Computed values

* Rh/Rh via interface, fcc (111) on both sides, with 12.4 Si atoms/nm² at the interface, from the lower lead upward, close-packed rows aligned, the leads mutually twinned: GGA-PBEsol (remark: the same calculation in r2SCAN missed its lab check; an idealized interface; a lower structure may exist) work of separation for the easiest cleavage plane 3.92 J/m2
* Sc-doped wurtzite GaN with Sc on 16.7% of cation sites, (0001) epitaxial film, -1% biaxial strain, alloy modeled by one Ga40Sc8N48 SQS: r²SCAN+rVV10 (remark: not checked against measurements) clamped static relative permittivity perpendicular to the c axis 9.91, static dielectric constant along c at fixed strain 11.38
* silicon (100) surface, 2×1 dimer reconstruction, with one hydrogen atom on each dimer atom, reaction Si-H* + Ru(dmpd)2 → Si-Ru(dmpd)* + Hdmpd (with further changes of bonds; Ru(dmpd)2 = bis(2,4-dimethylpentadienyl)ruthenium), 1.18 nm² periodic slab model: optB88-vdW//r²SCAN+rVV10 (remark: not checked against measurements) ΔE_rxn (separated reactants → adsorbed products) -0.74 eV
* dissociative electron attachment to gas-phase CF3CHF yielding C2HF3⁻ + F, parent molecule: 1,2,2,2-tetrafluoroethyl radical: r²SCAN-D4//ωB97X-D3(BJ) (remark: not checked against measurements) thermochemical reaction threshold ΔE(0 K) 3.56 eV
* gas-phase ion-pair dissociation e⁻ + SbH2Cl → SbHCl⁺ + H⁻ + e⁻: PBE0-D3(BJ)//ωB97X-D3(BJ) (remark: not checked against measurements) thermochemical reaction threshold ΔE(0 K) 10.53 eV
* the reaction Ru(C2H5)Cp(CO)2* → Ru(C2H4)Cp(CO)2* + H* on Ru(10-11): RPBE//rev-vdW-DF2 (remark: this method puts whole depositions too far uphill; a ligand is bound by another atom than usual) ΔE of reaction with adsorbates at infinite separation -1.64 eV
* gaseous InMe(SH), name: methyl(sulfanyl)indium: r²SCAN-D4//ωB97X-D3(BJ) (remark: not checked against measurements) VIE 7.51 eV, adiabatic ionisation energy 6.62 eV, VEA 1.30 eV, EA_ad 1.81 eV, vertical detachment energy (VDE) of the anion 2.00 eV
* the gas-phase reaction SnEtCl3 → SnHCl3 + C2H4: PBE0-D3(BJ) (remark: not checked against measurements) ΔH_298K for the reaction 147.1 kJ mol⁻¹, reaction entropy at 298 K and 1 bar 142 J/(mol K)